Formula  Space group  Case  Method  Remark  Result
TlSe-type InGaTe2  -  point defect Ta_In, 1 of 8 replaced  vdW-DF2  doubtful: the moment doesn't fit the electron count, so bands are partly filled on this k-mesh  net spin moment of the cell 0.509 μB; largest spin moment on one atom 0.450 μB
Ba4CaTe5  R-3m  -  PBEsol  without LO-TO splitting  highest zone-center phonon frequency 185 cm-1
Pb5TeSe4  P-1  -  HSE06  -  computed band gap 0.89 eV
W2FeB2  P4/mbm  -  PBEsol+SOC  -  net magnetic moment 0.34 μB/atom
La2CrO6  C2/c  point defect Cl_O (site 3 of 3), 1 of 24 replaced  SCAN+rVV10  -  net spin moment of the cell 0.999 μB; largest spin moment on one atom 0.899 μB
TiNb2Mo(110) slab  Fm-3m  11.3 Å thick layer  r²SCAN+SOC  -  computed band gap 0.00 eV
Sc3AsTe2(010) slab  C2/c  6.0 Å thick layer  r²SCAN  -  work function 3.45 eV
Ti3Si5C8  P3m1  point defect P_Si (site 1 of 5), 20% P-doped  r²SCAN0  doubtful: the moment doesn't fit the electron count, so bands are partly filled on this k-mesh  net spin moment of the cell 0.625 μB; largest spin moment on one atom 0.113 μB
SrCuBi  P63/mmc  (11-20) surface, 9.2 Å film  HSE06  doubtful: it includes the strain energy of another functional's geometry  surface energy 0.70 J/m2
D022 TaAl3  I4/mmm  Na substituting for Ta, 1 in 9  r²SCAN  -  density of states within about 0.4 eV of the Fermi level 0.194 states/eV per atom
Sc7In  Fm-3m  point defect Hf_Sc (next to 2 In and 10 Sc), 1 of 28 replaced  PBEsol  doubtful: the average over energy may be far from the value at the Fermi level itself, and can even change the other way  density of states within about 0.4 eV of the Fermi level 1.523 states/eV per atom
Sr2Ga3(001) slab  Cmcm  4.3 Å thick layer  r²SCAN  -  density of states within about 0.2 eV of the Fermi level 0.427 states/eV per atom